Relaxed structures from a DFT study of the reaction O-Al(OiPr)2* + H2O → O-Al(OH)(OiPr)* + iPrOH (co-reactant's ligand exchange; following O-H* + Al(OiPr)3 → O-Al(OiPr)2* + iPrOH; the grafted Al is bonded to one O and two OH of the surface) on hydroxylated α-Al2O3(0001), with 15.3 bridging OH per nm²

They can include metastable forms and reference structures, such as a clean host or a free molecule. Learned potentials proposed many of the starting structures, and made any amorphous part.

A slab (Al50C6H36O87), relaxed in r2SCAN+rVV10 with the first 35 atoms held:
179
Lattice="12.5758 0 0 -6.2879 10.891 0 0 0 25" pbc="T T F"
Al 0.001 0 6
Al 8.085 1.556 6
Al 3.594 3.112 6
Al -0.897 4.668 6
Al 7.187 6.224 6
Al 2.696 7.78 6
Al -1.796 9.335 6
O 11.002 0.59 6.137
O 1.299 1.069 6.137
O 3.871 1.453 6.137
O 6.511 2.146 6.137
O 9.383 2.625 6.137
O -0.621 3.009 6.137
O 2.019 3.702 6.137
O 4.892 4.181 6.137
O 7.464 4.565 6.137
O -2.472 5.258 6.137
O 0.401 5.737 6.137
O 2.972 6.121 6.137
O 5.612 6.814 6.137
O -4.091 7.293 6.137
O -1.519 7.677 6.137
O 1.121 8.369 6.137
O 3.994 8.848 6.137
O 6.565 9.233 6.137
O -3.37 9.925 6.137
O -0.498 10.404 6.137
O 2.074 10.789 6.137
Al 5.391 1.038 7.002
Al 0.899 2.594 7.002
Al 8.984 4.149 7.002
Al 4.492 5.705 7.002
Al 0.001 7.261 7.002
Al -4.491 8.817 7.002
Al 3.594 10.373 7.002
Al 2.696 0.521 7.281
Al 10.781 2.077 7.282
Al 6.287 3.629 7.28
Al 1.796 5.185 7.282
Al -2.691 6.742 7.281
Al 5.389 8.3 7.279
Al 0.897 9.854 7.28
O 4.274 0.061 8.278
O 6.789 0.556 8.274
O 9.598 0.933 8.28
O -0.218 1.622 8.28
O 2.296 2.114 8.276
O 5.105 2.486 8.272
O 7.867 3.18 8.285
O 10.382 3.672 8.281
O 0.614 4.043 8.277
O 3.377 4.736 8.276
O 5.892 5.234 8.277
O 8.698 5.6 8.282
O -1.115 6.287 8.281
O 1.398 6.781 8.273
O 4.211 7.16 8.281
O 6.966 7.845 8.286
O -3.095 8.336 8.281
O -0.285 8.711 8.273
O 2.484 9.401 8.28
O 4.994 9.894 8.283
O -4.776 10.266 8.28
Al 0.003 0.007 9.15
Al 7.187 6.222 9.137
Al 2.691 7.776 9.14
Al 8.084 1.551 9.15
Al 3.593 3.11 9.156
Al -0.892 4.666 9.16
Al -1.791 9.331 9.152
Al 5.378 1.034 9.607
Al 0.903 2.602 9.619
Al 8.984 4.148 9.613
Al 4.476 5.704 9.612
Al -0.001 7.25 9.616
Al -4.486 8.822 9.608
Al 3.59 10.376 9.613
O 4.718 4.075 10.429
O 1.3 8.271 10.443
O 8.362 0.123 10.463
O 11.185 0.474 10.475
O 1.109 0.96 10.463
O 3.868 1.678 10.454
O 6.694 2.024 10.454
O 9.195 2.522 10.469
O -0.62 3.229 10.472
O 2.207 3.597 10.463
O 7.444 4.791 10.473
O -2.29 5.145 10.47
O 0.218 5.624 10.47
O 2.97 6.36 10.456
O 5.781 6.705 10.501
O 8.294 7.185 10.469
O -1.521 7.901 10.462
O 3.811 8.742 10.481
O 6.568 9.451 10.47
O -3.188 9.813 10.47
O -0.687 10.299 10.461
Al 2.702 0.529 11.391
Al 10.78 2.078 11.396
Al 6.258 3.595 11.35
Al -2.678 6.741 11.386
Al 5.392 8.313 11.355
Al 0.895 9.858 11.385
Al 1.828 5.179 11.451
Al 12.558 0.028 11.722
Al 8.057 1.586 11.726
Al 3.568 3.16 11.736
Al -0.901 4.688 11.733
Al 7.185 6.232 11.695
Al 2.628 7.776 11.692
Al -1.819 9.364 11.726
O 6.938 0.449 12.601
O 9.595 1.107 12.575
O -0.428 1.536 12.635
O 2.431 1.998 12.58
O 5.117 2.685 12.558
O 7.645 3.136 12.597
O -2.046 3.56 12.61
H 8.414 3.731 12.605
O 0.619 4.214 12.607
O 3.234 4.687 12.576
O 8.703 5.76 12.563
O -1.323 6.212 12.629
O 1.521 6.675 12.587
O 6.787 7.76 12.639
O -2.948 8.222 12.607
O -0.278 8.889 12.564
O 2.281 9.311 12.605
O 5.144 9.756 12.611
H 3.01 9.953 12.619
O -4.776 10.425 12.577
O -2.224 10.882 12.626
H 4.8 0.626 12.667
H 0.322 2.156 12.672
O 6.004 5.175 12.673
H -0.55 6.805 12.656
O 4.186 7.316 12.675
H 7.538 8.386 12.659
H -1.661 3.289 13.446
H 6.455 4.706 13.397
H -2.549 7.938 13.434
H 4.114 7.924 13.423
H 7.291 0.189 13.455
H 9.762 1.357 13.484
H 2.772 1.782 13.452
H 5.201 3.05 13.464
H 0.814 4.524 13.494
H 8.921 5.949 13.474
H 1.87 6.495 13.497
H -0.104 9.122 13.475
H 5.537 9.538 13.459
H -4.596 10.718 13.471
Al 4.265 5.56 13.726
H 6.216 7.225 14.073
O 5.042 4.264 14.773
O 2.902 6.126 14.766
O 5.601 6.866 14.776
H 2.644 3.21 15.117
H 3.815 1.858 15.152
H 1.819 8.51 15.184
H 6.083 6.222 15.308
H 3.565 8.708 15.351
C 3.426 2.722 15.704
C 2.675 8.287 15.826
C 4.56 3.706 15.972
C 2.813 6.778 16.004
H 6.134 2.244 16.055
H 0.705 6.394 16.208
H 2.99 2.355 16.636
H 4.161 4.502 16.62
H 3.725 6.596 16.595
C 5.714 3.026 16.694
C 1.625 6.211 16.772
H 2.542 8.79 16.787
H 6.507 3.744 16.913
H 1.737 5.132 16.894
H 5.389 2.573 17.633
H 1.524 6.667 17.759

A slab (Al50C6H36O87), relaxed in r2SCAN+rVV10 with the first 35 atoms held:
179
Lattice="12.5758 0 0 -6.2879 10.891 0 0 0 25" pbc="T T F"
Al 0.001 0 6
Al 8.085 1.556 6
Al 3.594 3.112 6
Al -0.897 4.668 6
Al 7.187 6.224 6
Al 2.696 7.78 6
Al -1.796 9.335 6
O 11.002 0.59 6.137
O 1.299 1.069 6.137
O 3.871 1.453 6.137
O 6.511 2.146 6.137
O 9.383 2.625 6.137
O -0.621 3.009 6.137
O 2.019 3.702 6.137
O 4.892 4.181 6.137
O 7.464 4.565 6.137
O -2.472 5.258 6.137
O 0.401 5.737 6.137
O 2.972 6.121 6.137
O 5.612 6.814 6.137
O -4.091 7.293 6.137
O -1.519 7.677 6.137
O 1.121 8.369 6.137
O 3.994 8.848 6.137
O 6.565 9.233 6.137
O -3.37 9.925 6.137
O -0.498 10.404 6.137
O 2.074 10.789 6.137
Al 5.391 1.038 7.002
Al 0.899 2.594 7.002
Al 8.984 4.149 7.002
Al 4.492 5.705 7.002
Al 0.001 7.261 7.002
Al -4.491 8.817 7.002
Al 3.594 10.373 7.002
Al 2.696 0.521 7.28
Al 10.781 2.077 7.282
Al 6.287 3.63 7.28
Al 1.796 5.184 7.281
Al -2.692 6.742 7.281
Al 5.39 8.3 7.279
Al 0.898 9.854 7.28
O 4.277 0.062 8.279
O 6.791 0.556 8.275
O 9.598 0.932 8.28
O -0.218 1.621 8.278
O 2.297 2.114 8.274
O 5.105 2.487 8.275
O 7.865 3.18 8.286
O 10.378 3.673 8.279
O 0.612 4.044 8.277
O 3.377 4.737 8.277
O 5.891 5.232 8.277
O 8.696 5.6 8.282
O -1.115 6.288 8.281
O 1.399 6.78 8.275
O 4.209 7.159 8.281
O 6.968 7.846 8.282
O -3.092 8.338 8.279
O -0.282 8.71 8.276
O 2.485 9.4 8.284
O 4.993 9.894 8.283
O -4.773 10.268 8.277
Al 0.006 0.006 9.149
Al 7.186 6.224 9.141
Al 2.692 7.773 9.141
Al 8.086 1.551 9.151
Al 3.59 3.11 9.153
Al -0.896 4.665 9.16
Al -1.788 9.331 9.152
Al 5.379 1.032 9.607
Al 0.896 2.602 9.618
Al 8.98 4.152 9.615
Al 4.476 5.705 9.608
Al -0.001 7.252 9.616
Al -4.48 8.824 9.605
Al 3.592 10.374 9.615
O 4.713 4.08 10.44
O 8.364 0.12 10.469
O 11.184 0.475 10.475
O 1.111 0.966 10.464
O 3.869 1.677 10.459
O 6.694 2.023 10.456
O 9.191 2.522 10.469
O -0.632 3.229 10.458
O 2.205 3.592 10.459
O 7.442 4.797 10.479
O -2.295 5.147 10.472
O 0.214 5.628 10.47
O 2.972 6.353 10.468
O 5.785 6.706 10.483
O 8.3 7.188 10.46
O -1.518 7.901 10.463
O 1.308 8.268 10.451
O 3.821 8.739 10.489
O 6.575 9.464 10.455
O -3.183 9.816 10.468
O -0.681 10.298 10.464
Al 6.266 3.6 11.343
Al 5.425 8.317 11.346
Al 2.7 0.524 11.395
Al 10.777 2.08 11.394
Al -2.682 6.742 11.392
Al 0.902 9.855 11.389
Al 1.797 5.165 11.45
Al -0.02 0.036 11.723
Al 8.058 1.59 11.728
Al 3.56 3.143 11.729
Al -0.911 4.685 11.736
Al 7.184 6.264 11.705
Al 2.653 7.778 11.69
Al -1.814 9.361 11.724
O 6.942 0.447 12.604
O 9.593 1.106 12.577
O -0.433 1.544 12.629
O 2.443 1.99 12.597
O 5.119 2.705 12.559
O 7.637 3.142 12.596
O 10.519 3.558 12.61
H 8.403 3.741 12.618
O 0.604 4.211 12.577
O 3.186 4.661 12.588
O 8.693 5.768 12.571
O -1.329 6.213 12.632
O 1.536 6.685 12.593
O 6.777 7.783 12.607
O -2.949 8.228 12.599
H 7.529 8.401 12.638
O -0.271 8.886 12.567
O 2.297 9.301 12.624
O 5.153 9.753 12.62
H 3.02 9.95 12.634
O -4.777 10.434 12.574
O -2.217 10.878 12.627
H 4.81 0.616 12.666
H 0.307 2.177 12.669
O 5.995 5.215 12.68
H -0.56 6.81 12.654
O 4.235 7.292 12.674
H -1.667 3.294 13.447
H 6.438 4.777 13.43
H 4.224 7.941 13.39
H -2.579 7.953 13.441
H 5.624 9.489 13.417
H 7.297 0.195 13.46
H 9.772 1.363 13.481
H 2.8 1.768 13.46
H 5.229 3.054 13.464
H 0.771 4.39 13.521
H 8.855 5.999 13.486
H 1.857 6.506 13.492
H -0.103 9.13 13.476
H -4.605 10.723 13.471
Al 4.286 5.523 13.604
O 5.103 4.388 14.742
O 3.205 6.306 14.847
H 3.233 8.367 14.93
H 1.865 5.302 15.246
H 5.59 7.525 15.212
H 4.329 1.886 15.293
H 2.9 2.961 15.304
O 1.056 4.732 15.275
H 0.357 5.309 15.592
C 3.438 7.491 15.577
C 3.808 2.679 15.842
C 4.722 3.89 16.001
C 4.886 7.574 16.052
H 6.538 2.766 16.252
H 1.433 7.572 16.369
H 4.161 4.663 16.548
H 5.069 8.511 16.584
H 5.113 6.742 16.721
C 2.461 7.57 16.739
H 3.51 2.28 16.815
C 5.98 3.542 16.783
H 6.625 4.419 16.87
H 2.613 8.479 17.323
H 2.591 6.706 17.396
H 5.743 3.179 17.786

A slab (Al50C6H36O87), relaxed in r2SCAN+rVV10 with the first 35 atoms held:
179
Lattice="12.5758 0 0 -6.2879 10.891 0 0 0 25" pbc="T T F"
Al 0.001 0 6
Al 8.085 1.556 6
Al 3.594 3.112 6
Al -0.897 4.668 6
Al 7.187 6.224 6
Al 2.696 7.78 6
Al -1.796 9.335 6
O 11.002 0.59 6.137
O 1.299 1.069 6.137
O 3.871 1.453 6.137
O 6.511 2.146 6.137
O 9.383 2.625 6.137
O -0.621 3.009 6.137
O 2.019 3.702 6.137
O 4.892 4.181 6.137
O 7.464 4.565 6.137
O -2.472 5.258 6.137
O 0.401 5.737 6.137
O 2.972 6.121 6.137
O 5.612 6.814 6.137
O -4.091 7.293 6.137
O -1.519 7.677 6.137
O 1.121 8.369 6.137
O 3.994 8.848 6.137
O 6.565 9.233 6.137
O -3.37 9.925 6.137
O -0.498 10.404 6.137
O 2.074 10.789 6.137
Al 5.391 1.038 7.002
Al 0.899 2.594 7.002
Al 8.984 4.149 7.002
Al 4.492 5.705 7.002
Al 0.001 7.261 7.002
Al -4.491 8.817 7.002
Al 3.594 10.373 7.002
Al 2.696 0.52 7.28
Al 10.781 2.076 7.282
Al 6.287 3.63 7.279
Al 1.796 5.185 7.281
Al -2.691 6.742 7.282
Al 5.39 8.3 7.278
Al 0.898 9.854 7.28
O 4.277 0.063 8.28
O 6.789 0.558 8.274
O 9.599 0.933 8.277
O -0.218 1.622 8.28
O 2.297 2.114 8.274
O 5.105 2.488 8.274
O 7.865 3.181 8.284
O 10.38 3.672 8.28
O 0.612 4.044 8.278
O 3.377 4.736 8.277
O 5.892 5.231 8.278
O 8.695 5.599 8.284
O -1.115 6.288 8.282
O 1.399 6.78 8.276
O 4.21 7.158 8.28
O 6.969 7.845 8.282
O -3.091 8.338 8.28
O -0.282 8.711 8.276
O 2.484 9.4 8.281
O 4.993 9.894 8.281
O -4.773 10.268 8.276
Al 0.005 0.005 9.15
Al 8.087 1.551 9.143
Al 7.186 6.225 9.144
Al 2.693 7.776 9.141
Al 3.589 3.109 9.151
Al -0.895 4.666 9.16
Al -1.788 9.331 9.154
Al 5.381 1.032 9.608
Al 0.894 2.599 9.618
Al 8.98 4.151 9.614
Al 4.478 5.706 9.607
Al 0.001 7.253 9.618
Al -4.481 8.824 9.606
Al 3.593 10.373 9.615
O 4.713 4.079 10.44
O 8.357 0.117 10.457
O 11.185 0.477 10.472
O 1.112 0.964 10.462
O 3.871 1.678 10.46
O 6.694 2.029 10.457
O 9.189 2.521 10.464
O -0.627 3.231 10.472
O 2.202 3.592 10.459
O 7.444 4.792 10.488
O -2.294 5.148 10.471
O 0.215 5.626 10.472
O 2.973 6.353 10.463
O 5.786 6.704 10.483
O 8.3 7.187 10.461
O -1.517 7.901 10.465
O 1.307 8.268 10.453
O 3.819 8.737 10.482
O 6.574 9.462 10.454
O -3.182 9.814 10.468
O -0.68 10.299 10.467
Al 6.26 3.603 11.345
Al 2.7 0.521 11.393
Al 10.776 2.073 11.411
Al 1.809 5.175 11.437
Al -2.682 6.743 11.391
Al 5.42 8.317 11.354
Al 0.903 9.854 11.403
Al 12.555 0.033 11.723
Al 8.066 1.573 11.705
Al 3.561 3.14 11.724
Al -0.917 4.684 11.735
Al 7.181 6.267 11.71
Al 2.651 7.779 11.692
Al -1.813 9.361 11.727
O 6.948 0.456 12.604
O 9.595 1.107 12.56
O -0.427 1.541 12.631
O 2.438 1.989 12.589
O 5.121 2.709 12.569
O 7.657 3.141 12.607
O 10.505 3.563 12.597
H 8.425 3.743 12.58
O 0.606 4.212 12.598
O 3.187 4.654 12.58
O 8.692 5.769 12.574
O -1.326 6.21 12.629
O 1.541 6.675 12.594
O 6.775 7.783 12.61
O -2.941 8.224 12.606
H 7.522 8.406 12.642
O -0.272 8.89 12.575
O 2.298 9.301 12.618
O 5.147 9.758 12.605
H 3.017 9.956 12.632
O -4.773 10.429 12.569
O -2.218 10.88 12.628
H 4.815 0.612 12.667
H 0.318 2.166 12.672
O 5.99 5.213 12.688
H -0.56 6.811 12.659
O 4.236 7.29 12.66
H 6.439 4.796 13.443
H -2.553 7.946 13.44
H 4.202 7.898 13.411
H 5.573 9.499 13.428
H 7.289 0.273 13.485
H 9.678 1.303 13.498
H 2.79 1.761 13.453
H 5.209 3.07 13.471
H -1.772 3.292 13.468
H 0.781 4.512 13.491
H 8.86 6.027 13.48
H 1.89 6.531 13.5
H -0.109 9.152 13.482
H -4.601 10.699 13.471
Al 4.257 5.531 13.62
H 7.94 2.476 14.281
O 5.086 4.401 14.774
O 3.128 6.313 14.777
H 3.823 9.008 14.926
O 8.374 1.909 14.953
H 2.675 3.329 15.107
H 3.883 2.021 15.23
H 1.459 8.316 15.232
H 5.154 7.923 15.453
C 3.456 2.896 15.735
C 4.161 8.314 15.706
H 8.118 2.271 15.804
C 3.156 7.176 15.881
C 4.555 3.923 15.991
C 1.756 7.732 16.108
H 1.044 6.916 16.241
H 6.07 2.435 16.314
H 4.113 4.756 16.55
H 4.26 8.898 16.624
H 3.006 2.555 16.671
C 5.677 3.32 16.822
H 3.453 6.613 16.782
H 6.483 4.046 16.951
H 1.719 8.377 16.988
H 5.322 3.016 17.809

A slab (Al50C6H36O87), relaxed in r2SCAN+rVV10 with the first 35 atoms held:
179
Lattice="12.5758 0 0 -6.2879 10.891 0 0 0 25" pbc="T T F"
Al 0.001 0 6
Al 8.085 1.556 6
Al 3.594 3.112 6
Al -0.897 4.668 6
Al 7.187 6.224 6
Al 2.696 7.78 6
Al -1.796 9.335 6
O 11.002 0.59 6.137
O 1.299 1.069 6.137
O 3.871 1.453 6.137
O 6.511 2.146 6.137
O 9.383 2.625 6.137
O -0.621 3.009 6.137
O 2.019 3.702 6.137
O 4.892 4.181 6.137
O 7.464 4.565 6.137
O -2.472 5.258 6.137
O 0.401 5.737 6.137
O 2.972 6.121 6.137
O 5.612 6.814 6.137
O -4.091 7.293 6.137
O -1.519 7.677 6.137
O 1.121 8.369 6.137
O 3.994 8.848 6.137
O 6.565 9.233 6.137
O -3.37 9.925 6.137
O -0.498 10.404 6.137
O 2.074 10.788 6.137
Al 5.39 1.038 7.002
Al 0.899 2.594 7.002
Al 8.984 4.149 7.002
Al 4.492 5.705 7.002
Al 0.001 7.261 7.002
Al -4.49 8.817 7.002
Al 3.594 10.373 7.002
Al 2.696 0.52 7.28
Al 10.781 2.076 7.283
Al 6.288 3.63 7.28
Al 1.797 5.185 7.282
Al -2.692 6.742 7.283
Al 5.391 8.3 7.279
Al 0.897 9.854 7.28
O 4.276 0.062 8.277
O 6.791 0.556 8.273
O 9.597 0.933 8.281
O -0.218 1.624 8.28
O 2.296 2.116 8.275
O 5.105 2.489 8.273
O 7.868 3.181 8.286
O 10.381 3.672 8.281
O 0.614 4.046 8.28
O 3.377 4.735 8.278
O 5.892 5.231 8.278
O 8.697 5.599 8.285
O -1.113 6.287 8.283
O 1.399 6.782 8.277
O 4.21 7.158 8.281
O 6.968 7.845 8.283
O -3.092 8.337 8.278
O -0.281 8.709 8.277
O 2.482 9.401 8.281
O 4.993 9.895 8.28
O -4.774 10.268 8.276
Al 0.004 0.006 9.149
Al 7.186 6.225 9.147
Al 2.693 7.779 9.137
Al 8.085 1.551 9.153
Al 3.592 3.109 9.152
Al -0.894 4.666 9.159
Al -1.79 9.33 9.153
Al 5.381 1.029 9.605
Al 0.899 2.601 9.617
Al 8.98 4.15 9.617
Al 4.481 5.706 9.607
Al 0.002 7.256 9.619
Al -4.485 8.823 9.607
Al 3.591 10.376 9.614
O 6.699 2.024 10.443
O 4.714 4.083 10.445
O 8.362 0.115 10.473
O 11.184 0.479 10.472
O 1.11 0.964 10.461
O 3.869 1.679 10.45
O 9.193 2.521 10.47
O -0.622 3.235 10.47
O 2.206 3.595 10.466
O 7.442 4.795 10.487
O -2.29 5.148 10.471
O 0.222 5.632 10.48
O 2.967 6.347 10.461
O 5.789 6.7 10.486
O 8.3 7.187 10.461
O -1.519 7.898 10.461
O 1.31 8.267 10.463
O 3.817 8.739 10.473
O 6.569 9.462 10.456
O -3.184 9.812 10.464
O -0.684 10.294 10.455
Al 6.271 3.586 11.331
Al 2.7 0.52 11.385
Al 10.78 2.079 11.398
Al 1.817 5.173 11.443
Al -2.684 6.746 11.39
Al 5.415 8.313 11.364
Al 0.89 9.858 11.399
Al 12.556 0.029 11.723
Al 8.059 1.581 11.735
Al 3.563 3.141 11.729
Al -0.914 4.694 11.731
Al 7.183 6.268 11.715
Al 2.672 7.771 11.681
Al -1.81 9.36 11.726
O 5.124 2.699 12.544
O 6.929 0.453 12.574
H 4.816 0.617 12.641
O 9.6 1.109 12.574
O -0.426 1.541 12.632
O 2.437 1.986 12.585
O 7.64 3.14 12.593
O -2.054 3.564 12.605
H 8.41 3.735 12.606
O 0.609 4.219 12.597
O 3.189 4.657 12.607
O 8.699 5.769 12.569
O -1.325 6.216 12.631
O 1.56 6.689 12.618
O 4.246 7.279 12.603
O 6.776 7.788 12.611
O -2.943 8.227 12.604
H 7.523 8.412 12.642
O -0.272 8.896 12.575
O 2.334 9.3 12.627
O 5.133 9.767 12.598
H 3.066 9.944 12.606
O -4.773 10.429 12.566
O -2.218 10.884 12.615
H 0.327 2.156 12.666
O 6.019 5.213 12.734
H -0.575 6.835 12.66
H 2.805 1.74 13.437
H 6.505 4.73 13.428
H 4.18 7.771 13.434
H -2.563 7.958 13.444
H 5.517 9.503 13.439
H 7.063 0.273 13.511
H 9.756 1.323 13.493
H 5.23 3.031 13.461
H -1.689 3.292 13.45
H 0.784 4.494 13.497
H 8.878 6.011 13.477
H 1.878 6.553 13.522
H -0.132 9.14 13.499
H -4.593 10.691 13.469
Al 4.337 5.461 13.633
H 1.708 9.455 14.198
O 5.056 4.225 14.748
O 3.52 6.48 14.854
O 1.082 9.798 14.885
H 4.079 1.73 15.11
H 2.745 2.92 15.103
H 5.516 8.245 15.219
H 3.939 9.049 15.438
C 3.594 2.535 15.674
H 1.366 9.447 15.732
C 4.587 3.66 15.948
C 4.65 8.342 15.883
C 3.991 6.977 16.081
H 6.322 2.41 16.167
H 4.058 4.42 16.54
H 4.76 6.304 16.492
H 3.215 2.11 16.607
C 5.78 3.161 16.748
H 2.046 7.687 16.665
H 5.004 8.762 16.827
H 6.463 3.986 16.959
C 2.838 7.05 17.068
H 2.408 6.059 17.224
H 5.471 2.714 17.696
H 3.154 7.45 18.034

A slab (Al50C3H28O86), relaxed in r2SCAN+rVV10 with the first 35 atoms held:
167
Lattice="12.5758 0 0 -6.2879 10.891 0 0 0 25" pbc="T T F"
Al 0.001 0 6
Al 8.085 1.556 6
Al 3.594 3.112 6
Al -0.897 4.668 6
Al 7.187 6.224 6
Al 2.696 7.78 6
Al -1.796 9.335 6
O 11.002 0.59 6.137
O 1.299 1.069 6.137
O 3.871 1.453 6.137
O 6.511 2.146 6.137
O 9.383 2.625 6.137
O -0.621 3.009 6.137
O 2.019 3.702 6.137
O 4.892 4.181 6.137
O 7.464 4.565 6.137
O -2.472 5.258 6.137
O 0.401 5.737 6.137
O 2.972 6.121 6.137
O 5.612 6.814 6.137
O -4.091 7.293 6.137
O -1.519 7.677 6.137
O 1.121 8.369 6.137
O 3.994 8.848 6.137
O 6.565 9.233 6.137
O -3.37 9.925 6.137
O -0.498 10.404 6.137
O 2.074 10.789 6.137
Al 5.391 1.038 7.002
Al 0.899 2.594 7.002
Al 8.984 4.149 7.002
Al 4.492 5.705 7.002
Al 0.001 7.261 7.002
Al -4.491 8.817 7.002
Al 3.594 10.373 7.002
Al 2.696 0.52 7.28
Al 10.781 2.076 7.282
Al 6.287 3.63 7.279
Al 1.797 5.185 7.281
Al -2.692 6.742 7.282
Al 5.39 8.3 7.279
Al 0.898 9.854 7.28
O 4.277 0.061 8.279
O 6.79 0.557 8.274
O 9.598 0.933 8.278
O -0.217 1.622 8.28
O 2.297 2.115 8.274
O 5.105 2.488 8.273
O 7.866 3.181 8.286
O 10.38 3.672 8.28
O 0.613 4.044 8.277
O 3.377 4.735 8.276
O 5.892 5.233 8.277
O 8.696 5.599 8.284
O -1.114 6.288 8.282
O 1.399 6.781 8.275
O 4.21 7.158 8.28
O 6.968 7.846 8.282
O -3.092 8.338 8.279
O -0.283 8.71 8.275
O 2.484 9.401 8.281
O 4.993 9.895 8.281
O -4.773 10.268 8.277
Al 7.185 6.226 9.146
Al 2.693 7.776 9.142
Al 0.004 0.005 9.15
Al 8.087 1.551 9.15
Al 3.591 3.11 9.15
Al -0.894 4.666 9.157
Al -1.789 9.33 9.153
Al 5.381 1.03 9.606
Al 0.898 2.599 9.615
Al 8.979 4.153 9.615
Al 4.48 5.706 9.607
Al 0.001 7.254 9.616
Al -4.485 8.825 9.607
Al 3.592 10.374 9.614
O 4.715 4.079 10.439
O 8.364 0.123 10.465
O 11.184 0.479 10.473
O 1.111 0.964 10.463
O 3.869 1.676 10.455
O 6.695 2.023 10.454
O 9.192 2.524 10.468
O -0.623 3.234 10.467
O 2.204 3.592 10.46
O 7.441 4.797 10.484
O -2.293 5.149 10.47
O 0.22 5.629 10.475
O 2.97 6.352 10.462
O 5.784 6.704 10.487
O 8.3 7.188 10.46
O -1.519 7.9 10.461
O 1.308 8.265 10.452
O 3.818 8.738 10.478
O 6.569 9.463 10.457
O -3.183 9.814 10.469
O -0.68 10.298 10.464
Al 6.267 3.595 11.34
Al 2.699 0.521 11.39
Al 10.778 2.079 11.393
Al 1.817 5.174 11.438
Al -2.685 6.745 11.39
Al 5.411 8.316 11.367
Al 0.906 9.855 11.39
Al 12.554 0.029 11.725
Al 8.059 1.589 11.728
Al 3.563 3.138 11.724
Al -0.915 4.691 11.727
Al 7.182 6.269 11.711
Al 2.656 7.782 11.694
Al -1.812 9.362 11.726
O 6.942 0.447 12.604
O 9.596 1.112 12.574
O -0.429 1.542 12.632
O 2.437 1.989 12.59
O 5.12 2.699 12.554
O 7.639 3.143 12.594
O -2.055 3.562 12.603
H 8.406 3.741 12.611
O 0.606 4.214 12.596
O 3.191 4.653 12.582
O 8.694 5.772 12.572
O -1.323 6.214 12.629
O 1.553 6.677 12.612
O 4.232 7.293 12.642
O 6.775 7.787 12.609
O -2.94 8.226 12.606
H 7.521 8.411 12.641
O -0.268 8.882 12.562
O 2.293 9.304 12.615
O 5.14 9.764 12.608
H 3.029 9.938 12.637
O -4.773 10.43 12.569
O -2.217 10.881 12.626
H 4.814 0.617 12.664
H 0.322 2.16 12.667
O 6.003 5.214 12.708
H -0.563 6.821 12.65
H 2.797 1.755 13.449
H -1.678 3.293 13.444
H 6.472 4.761 13.431
H -2.556 7.945 13.44
H 5.551 9.488 13.432
H 7.298 0.186 13.456
H 9.772 1.352 13.483
H 5.22 3.043 13.465
H 0.776 4.52 13.487
H 8.855 6.027 13.48
H 1.898 6.551 13.513
H 4.158 7.815 13.456
H -0.085 9.098 13.475
H -4.597 10.694 13.472
Al 4.302 5.509 13.605
O 5.053 4.314 14.75
O 3.386 6.495 14.787
H 2.663 3.28 15.166
H 3.834 1.943 15.263
H 3.345 6.191 15.693
C 3.452 2.833 15.776
C 4.593 3.827 15.98
H 6.161 2.366 16.132
H 4.212 4.659 16.601
H 3.021 2.512 16.728
C 5.751 3.186 16.729
H 6.545 3.915 16.895
H 5.431 2.789 17.694
